DFT results

Within transition-state theory on r2SCAN+rVV10, the reaction SiH2Cl2(g) → SiHCl2* + H* (dissociative adsorption; SiHCl2 goes to the C atom and H to the Si atom) at the two atoms of one dimer (bare Si and bare C) on clean Si(001)-(2×1) (periodic surface cell, 2.36 nm²) (remark: this method missed its lab check on barriers) is found to have a log10 of the number of barrier crossings per second per free site from the gas at 1 Torr, 400 °C of 2.8, a log10 of the number of barrier crossings per second per free site from the gas at 1 Torr, 600 °C of 2.5, a log10 of the number of barrier crossings per second per free site from the gas at 1 Torr, 800 °C of 2.4, a log10 of the number of barrier crossings per second per free site from the gas at 1 Torr, 1000 °C of 2.3, a log10 of the rate coefficient in s⁻¹ for crossing the barrier out of the adsorbed state at 400 °C of 10.1 and a log10 of the rate coefficient in s⁻¹ for crossing the barrier out of the adsorbed state at 600 °C of 10.5.
Within transition-state theory on ωB97M-V//r2SCAN+rVV10 with a CCSD(T) cluster correction, the etch step (*CH2)(*O)2SiF + HCl(g) → (*O)2SiClF + *CH3 (HCl breaking the Si-C back bond; CH2 in place of one of the site's O neighbours) on hydroxylated (101) surface of α-cristobalite SiO2 with 4.9 single silanol groups nm⁻² (1.63 nm^2 surface supercell) (remark: r2SCAN+rVV10 missed its lab check on barriers) is found to have a common logarithm of the reaction frequency per free site in s⁻¹ at 25 °C, gas supplied at 1 Torr of -34.8, a common logarithm of the reaction frequency per free site in s⁻¹ at 250 °C, gas supplied at 1 Torr of -18.7, a common logarithm of the reaction frequency per free site in s⁻¹ at 600 °C, gas supplied at 1 Torr of -10.1, a log10 of the unimolecular rate constant in s⁻¹ at 25 °C, adsorbed state to transition state of -31.5, a log10 of the unimolecular rate constant in s⁻¹ at 250 °C, adsorbed state to transition state of -12.7 and a log10 of the unimolecular rate constant in s⁻¹ at 600 °C, adsorbed state to transition state of -2.7.